Computed values

compound & space group & functional & result \\
\hline
CaPdH & P2$_1$3 & PBEsol & density 5.53 g/cc; Fermi-level density of states 0.15 per eV per atom \\
L21 Pd$_2$HfAl & - & r2SCAN & average volume per atom 16.3 Å^3/atom \\
ordered K$_{0.5}$Li$_{0.5}$Br & Fd$\bar{3}$m & r2SCAN+rVV10 & average volume per atom 27.1 Å^3/atom \\
MgHCl & P4/nmm & r2SCAN & density 2.30 g/cc; ΔE vs. competing phases 121 meV per atom; cohesion energy 2.88 eV/atom \\